Calculated properties

Crystal  Space group  Theory  Result
monoclinic Al₁₂Zr₃₅N₂₅  C2/m  DFT-PBEsol  density 6.39 g/cm³; energy above competing phases 14 meV/atom; states at Fermi level 0.25 per eV per atom
Na2Th8(CN2)5N8  I4/mmm  DFT-r2SCAN  density 6.80 g/cm³; energy above competing phases 146 meV/atom; cohesive energy 6.45 eV/atom
Hg2Zn2Sn3GeP8  P-4  r²SCAN+rVV10  density 5.46 g/cm³; energy above competing phases 29 meV/atom; cohesive energy 3.11 eV/atom
RhCu7Al6  R3m  DFT-r2SCAN  density 6.61 g/cm³; energy above competing phases 30 meV/atom; cohesive energy 4.23 eV/atom; states at Fermi level 0.23 per eV per atom